Calculated properties

We ran r2SCAN+rVV10 on MnSn2Te3 [Pnma] and found that its m*_h,b is 0.23 m_0, its a-axis hole effective mass is 0.25 m_0 and its effective mass of holes in the c direction is 2.8 m_0.
We ran DFT (r2SCAN) on monoclinic TaNbRh2Sn2 [Pm] and found that its linear pressure coefficient of E_g is 1.6 meV/GPa, its calculated V(dE_g/dV) is -0.28 eV, its calculated dE_g^dir/d ln V is -0.28 eV and its hydrostatic bulk modulus is 175 GPa.